{"formula": "ScFeSi", "case": "(100) film, ~10 Å thick, indexed on the ordered crystal's axes", "xc": "SOGGA", "work function [eV]": 4.24}
{"formula": "Mn2CoZn", "case": "(110) film, thickness ≈ 8 Å, Mg substituted for the outermost Zn", "xc": "HSE06", "remark": "doubtful", "work function [eV]": 3.63}
{"formula": "Co4Cu3 (11-20) surface", "sg": "R-3m, no. 166", "case": "3.7 Å thick", "xc": "PBEsol", "work function [eV]": 4.46}
{"formula": "VAu", "sg": "P21/m", "case": "(100) surface, 5.5 Å film", "xc": "LDA", "work function [eV]": 4.65}
{"formula": "Pd2Sn", "sg": "P-62m", "case": "(10-10) surface, 19.2 Å film", "xc": "HSE06", "work function [eV]": 4.62}
{"formula": "Sn2Ge3SeTe4 (100) surface", "sg": "Imm2, no. 44", "case": "6.3 Å thick", "xc": "PBEsol", "remark": "doubtful", "work function [eV]": 4.66}
{"formula": "TiRh2Al3", "case": "(110) film, about 8 Å thick (on the ordered crystal's own axes)", "xc": "r²SCAN", "work function [eV]": 4.53}
{"formula": "Pd3Al (101) surface", "sg": "I4/mcm, no. 140", "case": "6.7 Å thick", "xc": "PBEsol", "work function [eV]": 4.96}